Simulation summary

Q: What does RPBE on rescaled PBEsol geometries give for the Cd impurity on the (111) surface of Ni (Fm-3m) (unreconstructed, with the A step (close-packed, with a square microfacet), on the vicinal (557) surface with terraces 12.0 Å wide, one Cd per 7.3 Å of step, with Cd as an adatom on the terrace, in an fcc hollow)?
A: The magnetic moment of Cd is 0.0 μB.

Q: What does transition-state theory with Eckart tunneling on ωB97M-V//ωB97X-D3(BJ) give for the reaction of NbF<sub>5</sub> with HCOOH to form Nb(HCOO)F<sub>4</sub> and HF in the gas phase (remark: this method missed its lab check on rates; overstated, as the saddle lies below the reactants)?
A: The log10 of the rate constant in cm³ molecule⁻¹ s⁻¹ (100 °C, high-pressure limit) is -14.8, the log10 of the rate constant in cm³ molecule⁻¹ s⁻¹ (200 °C, high-pressure limit) is -14.7, the log10 of the rate constant in cm³ molecule⁻¹ s⁻¹ (300 °C, high-pressure limit) is -14.7 and the log10 of the rate constant in cm³ molecule⁻¹ s⁻¹ (400 °C, high-pressure limit) is -14.6.